According to PBEsol ΔSCF on r²SCAN+rVV10 geometries, a Br atom (in a molecule with no bond to the surface; bonded to Ti; one of 4 alike) of intact adsorbed TiBr4 on SiO₂ (amorphous, 4.1 surface OH per nm²) (coverage = 0.69/nm2) (remark: not checked against measurements; one small patch, and a learned potential made the glass; the surface is metastable, as it has a lower form) has a core-level Br 3d5/2 binding-energy shift (relative to Br bonded to Ti in gaseous TiBr4) of -0.79 eV.

According to PBEsol ΔSCF on r²SCAN+rVV10 geometries, a Br atom (bonded to 3 W of the surface; one of 2 alike) of reacted Br2 (split into 2 × Br (on W)) on bare (110)-oriented tungsten surface (coverage = 0.88/nm2) (remark: not checked against measurements; other products may be lower) has a core-level Br 3d5/2 binding-energy shift (relative to Br bonded to Br in gaseous Br2, after adding the adsorbate-free surface's work function) of -2.66 eV.